the reaction SiCl<sub>3</sub>I(a) → SiCl<sub>3</sub>(a) + I(a) on δ-Ni<sub>2</sub>Si(100), Ni termination, b < a < c axis convention was studied in r2SCAN+rVV10//rev-vdW-DF2 (remark: not checked against measurements), where its reaction energy (each species adsorbed separately) equals -1.72 eV.

The reaction BuNH2 → C4H11N* (in which the surface's N-Si bond parts; BuNH2 = butylamine) on amorphous Si3N4 with 4.3 NH2 and 4.3 NH per nm² (1.16 nm² cell) was studied in ωB97M-V//r2SCAN+rVV10 (remark: not checked against measurements; its edge-sharing tetrahedra may be unusually reactive; one patch of a glass that a learned potential made; other bonds change too; the slab has a lower form), where its reaction energy (from the separated reactants to the adsorbed products, with the surface annealed) equals -1.41 eV.

Within r2SCAN+rVV10, the reaction P=O + H2O → P(OH)-OH of one molecule with one P=O bond in borophosphosilicate glass with three B and two P to 14 Si (modelled as Si28B6P4O75) (at one 1.45 Å bond picked as typical, with the attacked P bonded to O at 1.45, O at 1.57, O at 1.57 and O at 1.58 Å, and the double bond's O to P at 1.45 Å, the 1st of 2 such) (remark: this method missed its lab check on reaction energies; the glass is a bond-switching model) is found to have a reaction energy (from the free gas and the empty glass, negative if favourable) of -0.07 eV.

*CH<sub>3</sub>N(CH)CH<sub>3</sub> → *CH<sub>3</sub>N(C)CH<sub>3</sub> + *H over Cu(111) was studied in r2SCAN+rVV10//rev-vdW-DF2 (remark: not checked against measurements), where its reaction energy (each species adsorbed separately) equals -0.17 eV.

surface decomposition of SiCl<sub>3</sub>CH<sub>3</sub>* to SiCl<sub>2</sub>CH<sub>3</sub>* + Cl* on the Si termination of CoSi<sub>2</sub>(111) was studied in RPBE//rev-vdW-DF2 (remark: not checked against measurements), where its reaction energy (each species adsorbed separately) equals -0.09 eV.

the surface reaction cyclo[C(CC)CCCHCHCH](ads) → cyclo[CCCCHCHCH](ads) + C2(ads) on Ru(10-15) was studied in rev-vdW-DF2 (remark: not checked against measurements), where its reaction energy (each species adsorbed separately) equals 0.11 eV.

Within r2SCAN+rVV10//rev-vdW-DF2, the reaction Al(CH3CH(CH2)CH3)* + H* → Al* + CH3CH(CH3)CH3* on Al-terminated Al3Ti(110) (remark: this method puts whole depositions too far uphill) is found to have a reaction energy (each species adsorbed separately) of 0.02 eV.

Within rev-vdW-DF2, the reaction CH2CC* → CHCC* + H* on Al-terminated θ-CuAl2(001) (remark: not checked against measurements; the surface itself rearranges) is found to have a reaction energy (each species adsorbed separately) of 0.61 eV.

Within rev-vdW-DF2, the reaction CH3OH* → CH2OH* + H* on Si-terminated C49-TiSi2(021) (axes a < c < b) (remark: not checked against measurements) is found to have a reaction energy (each species adsorbed separately) of -0.61 eV.

The reaction H* + H* → H2(g) (recombinative desorption) at neighbouring atoms of two dimers in one row (Si-H and Si-H) on H-passivated Si(001)-(2×1) with one Sn atom immediately below the reaction site (2.36 nm² cell) was studied in HSE06-D3(BJ)//r2SCAN+rVV10 (remark: not checked against measurements), where its reaction energy (to the separated products) equals 2.34 eV, its reaction energy (to the adsorbed products, before desorption) equals 2.27 eV and its desorption energy of the gaseous product equals 0.07 eV.

The reaction Si-N + H2 → Si-H + H-N of one molecule with one Si-N bond in a-SiBCN (8 at.% H, Si<sub>28</sub>B<sub>24</sub>N<sub>54</sub>C<sub>8</sub>H<sub>10</sub> supercell) (at one 1.82 Å bond picked for a low transition state, with the attacked Si bonded to 4 N, and the leaving N to 1 B and 2 Si at angles of 78° and 136° to the bond) was studied in rev-vdW-DF2 on r2SCAN+rVV10 geometries (remark: the same calculation in r2SCAN+rVV10 missed its lab check on reaction energies; the glass is a bond-switching model; other bonds change too; this glass's gap and easiest reactions may be those of defects; the molecule splits at another bond first), where its reaction energy (from the free gas and the empty glass, negative if favourable) equals 0.50 eV.

The reaction AlMe3 → AlMe2* + Me* (AlMe3 = trimethylaluminium) on a-HfO<sub>2</sub> slab with 6.7 surface OH per nm² (1.19 nm² cell) was studied in r2SCAN+rVV10 (remark: not checked against measurements; one patch of a glass that a learned potential made), where its reaction energy (from the separated reactants to the adsorbed products) equals -1.78 eV.

surface decomposition of SiClI<sub>3</sub>* to SiClI<sub>2</sub>* + I* on the Si termination of NiSi<sub>2</sub>(111) was studied in rev-vdW-DF2 (remark: not checked against measurements), where its reaction energy (each species adsorbed separately) equals -1.27 eV.

Within optB88-vdW//rev-vdW-DF2, the decomposition of adsorbed CH<sub>3</sub>CH<sub>2</sub>CH<sub>2</sub>CH to adsorbed CH<sub>3</sub>CH<sub>2</sub>CH<sub>2</sub>C and adsorbed H on silicon-terminated HfSi(210) (indexed with b < c < a) (remark: not checked against measurements) is found to have a reaction energy (each species adsorbed separately) of 0.40 eV.

the reaction BBB* → B2* + B* on Al/Rh-terminated RhAl(110) was studied in r2SCAN+rVV10//rev-vdW-DF2 (remark: not checked against measurements), where its reaction energy (each species adsorbed separately) equals 0.49 eV.

the surface reaction MoO(NH)Cl<sub>4</sub>(ads) → MoOCl<sub>4</sub>(ads) + NH(ads) on Mo/N-terminated β-Mo<sub>2</sub>N(001) was studied in optB88-vdW//rev-vdW-DF2 (remark: this method puts whole depositions too far uphill), where its reaction energy (each species adsorbed separately) equals -2.17 eV.

Within optB88-vdW//rev-vdW-DF2, the reaction Ni(CH<sub>2</sub>CHCH<sub>2</sub>)<sub>2</sub>* + H* → Ni(CH<sub>2</sub>CHCH<sub>2</sub>)* + CH<sub>3</sub>CHCH<sub>2</sub>* on the Ni(111) surface (remark: this method puts whole depositions too far uphill) is found to have a reaction energy (each species adsorbed separately) of -0.09 eV.

The reaction SiH2(g) + H* → SiH3* (insertion in a surface bond) at a surface Si atom on H-passivated Si(001)-(2×1) with one P atom immediately below the reaction site (2.36 nm² cell) was studied in r2SCAN+rVV10 (remark: not checked against measurements; a structure isn't fully relaxed), where its reaction energy (from the separated reactants to the product) equals -2.96 eV.

Within RPBE//rev-vdW-DF2, the reaction Rh(acac)(cod)* + O* → Rh(cyclo[CCH2CH2CHCHCH2CH2CH])(acac)* + OH* on Rh(211) (acac: acetylacetonate, cod: 1,5-cyclooctadiene) (remark: this method puts whole depositions too far uphill) is found to have a reaction energy (each species adsorbed separately) of -0.69 eV.

Within rev-vdW-DF2, the reaction Al(N(CH3)2)(acac)* → Al(acac)* + N(CH3)2* on Al-terminated RuAl(100) (acac: acetylacetonate) (remark: this method puts whole depositions too far uphill) is found to have a reaction energy (each species adsorbed separately) of 0.91 eV.

*SiHCl<sub>2</sub> → *SiCl<sub>2</sub> + *H over W(110) was studied in optB88-vdW//rev-vdW-DF2 (remark: not checked against measurements), where its reaction energy (each species adsorbed separately) equals -0.12 eV.

the reaction SiHF2* → SiHF* + F* on Co/Si-terminated CoSi(100) was studied in RPBE//rev-vdW-DF2 (remark: not checked against measurements), where its reaction energy (each species adsorbed separately) equals 0.54 eV.

The reaction O-[C6H11]* + Ru(EtCp)2 → O-Ru(EtCp)* + [C6H11]EtCp (Ru(EtCp)2 = bis(ethylcyclopentadienyl)ruthenium) at a full inhibitor layer of 3-hexyne (bound by hexyne + H* → C6H11*; 2.7 per nm²) on amorphous TiO2 with 4.1 OH per nm² (1.46 nm² cell) was studied in HSE06-D3(BJ)//r2SCAN+rVV10 (remark: not checked against measurements; one patch of a glass that a learned potential made; the separated products may be too high), where its reaction energy (from the separated reactants to the separated products) equals 2.00 eV.

Within optB88-vdW//rev-vdW-DF2, the reaction AlH3F* → AlH3* + F* on Al-terminated Al3Ta(110) (remark: this method puts whole depositions too far uphill) is found to have a reaction energy (each species adsorbed separately) of 0.00 eV.

CHOH* dissociation to HCO* + H* on the TiN(100) surface exposing both N and Ti was studied in optB88-vdW//rev-vdW-DF2 (remark: not checked against measurements), where its reaction energy (each species adsorbed separately) equals -0.14 eV.

Within ωB97M-V//r2SCAN+rVV10 with a CCSD(T) cluster correction, the reaction SiH2CH3* → SiH* + CH4(g) (elimination from an adsorbed fragment; the group's CH3 leaves with one of its own H atoms) at the two atoms of one dimer (Ge-SiH2CH3 and Ge-H) on otherwise H-covered Si(001)-2×1 (2.36 nm² cell) (remark: not checked against measurements) is found to have a reaction energy (to the separated products) of 1.85 eV, a reaction energy (to the adsorbed products, before desorption) of 1.71 eV and a desorption energy of the gaseous product of 0.14 eV.

the reaction SiCH3* → CH3* + Si* on Si-terminated PtSi(011) (axes b < a < c) was studied in rev-vdW-DF2 (remark: not checked against measurements), where its reaction energy (each species adsorbed separately) equals -0.32 eV.

Within r2SCAN+rVV10, the reaction Si-CH3 + H2S → Si-SH + CH4 of one molecule with one Si-CH3 bond in a-SiCN:H with 39 at.% H (modeled as Si<sub>36</sub>N<sub>22</sub>C<sub>28</sub>H<sub>54</sub>) (at one 1.87 Å bond picked as typical, with the attacked Si bonded to 1 H and 3 C, and the leaving C to 3 H and 1 Si at angles of 105°, 113° and 114° to the bond) (remark: this method missed its lab check on reaction energies; the glass is a bond-switching model) is found to have a reaction energy (from the free gas and the empty glass, with the by-product removed to the gas, negative if favourable) of -0.85 eV.

Within r2SCAN+rVV10, the reaction [C4H12NSi]* + Mo(MeCp)(CO)2(NO) → [C4H12NSi]Mo(MeCp)(CO)(NO)* + CO (Mo(MeCp)(CO)2(NO) = dicarbonyl(methylcyclopentadienyl)(nitrosyl)molybdenum) at a full inhibitor layer of bis(dimethylamino)dimethylsilane (bound by SiMe2(NMe2)2 + H* → SiC4H12N* + C2H7N; 1.8 per nm²), less one molecule per cell, on a-Al<sub>2</sub>O<sub>3</sub> slab with 7.2 surface OH per nm² (1.11 nm² cell) (remark: not checked against measurements; one patch of a glass that a learned potential made; the slab has a lower form) is found to have a reaction energy (from the separated reactants to the adsorbed products) of 0.55 eV and a reaction energy (from the separated reactants to the separated products) of 0.77 eV.

The etch step *AlCl2 + *Cl → AlCl3(g) (the Al is an adatom, and takes Cl from the terrace) on Al(111) bearing 0.9 terrace Cl per nm² (1.10 nm² cell) was studied in RPBE//r2SCAN+rVV10 (remark: not checked against measurements), where its reaction energy (to the separated products) equals 0.17 eV, its reaction energy (to the adsorbed products, before desorption) equals -0.25 eV and its desorption energy of the gaseous product equals 0.42 eV.

The reaction Ru(PhEt)(Et-chd) → RuC8H12* + C8H10* (Ru(PhEt)(Et-chd) = (1-ethyl-1,4-cyclohexadiene)(ethylbenzene)ruthenium) on amorphous Ta2O5 with 4.7 OH per nm² (1.27 nm² cell) was studied in HSE06-D3(BJ)//r2SCAN+rVV10 (remark: not checked against measurements; one patch of a glass that a learned potential made; the slab has a lower form), where its reaction energy (from the separated reactants to the adsorbed products, with the surface annealed) equals -0.54 eV.

Within HSE06-D3(BJ)//r2SCAN+rVV10, the reaction 2 Bi (top layer) → Bi2(g) + a dimer vacancy (desorption of a group V dimer) at the two atoms of one dimer (bare Bi and bare Bi) on clean Si(001) 2×1 (2.36 nm² cell) (remark: not checked against measurements; its electronic state is in doubt) is found to have a reaction energy (to the separated products) of 6.34 eV.